Computed values

low-density amorphous InGaZnO4 (4.75 g/cm³), O atom (neighbours Ga at 1.81 Å (which has 4 O), In at 2.12 Å (6 O), In at 2.15 Å (6 O); 1.58 Å from the defect) at an O vacancy (charge +2; the missing O was bonded to 3 In and 1 Ga; nearest metals In at 2.0 Å, Ga at 2.2 Å, In at 2.4 Å, In at 2.8 Å and Zn at 3.5 Å) / LAK with a full core hole on r2SCAN geometries (remark: such values missed their lab check; a learned potential made the glass) / chemical shift of the O K absorption edge onset vs. the same atom with the defect absent -0.45 eV / O K-edge XAS centroid shift vs. the same atom in the defect-free structure 0.02 eV